Crystal  Space group  System  Functional  Remark  Formation energy [eV]
ordered Sb2Se0.5Te2.5  P-1  neutral tellurium monovacancy (V_Te) (site 1 of 3), supercell size: 30 atoms, reference: pure elements  LDA  doubtful: it includes the strain energy of another functional's geometry  1.58
Zn4Te3S  P-43m  neutral Zn vacancy, 32-atom cell, from the pure elements  PBE  doubtful: it includes the strain energy of another functional's geometry  1.99
ordered PbHf0.5Ti0.5O3  P4mm  neutral native oxygen interstitial (O_i), supercell size: 30 atoms, reference: pure elements  PBEsol  doubtful: it includes the strain energy of another functional's geometry  0.94
Ge2Si  Cm  neutral germanium monovacancy (V_Ge) (next to 1 Ge and 3 Si), 30-atom supercell, Ge-rich conditions  SevenNet-l3i5 (machine-learned potential)  -  2.27
TaNbC  P3m1  neutral Ta vacancy, 27-atom cell, from the pure elements  PBEsol  -  5.24
molybdenum(VI) oxide  Pnna  neutral oxygen monovacancy (V_O) (next to 2 Mo), 32-atom supercell, Mo-rich conditions  PET-MAD-S 1.6 (machine-learned potential)  -  1.08
Mg2MnB6  C2/m  neutral hydrogen interstitial defect (H_i), supercell size: 27 atoms, reference: pure elements  MACE-MPA-0 (machine-learned potential)  -  0.99
NiCuAl  Imm2  neutral aluminum monovacancy (V_Al), supercell size: 27 atoms, reference: pure elements  AM05  doubtful: it includes the strain energy of another functional's geometry  2.98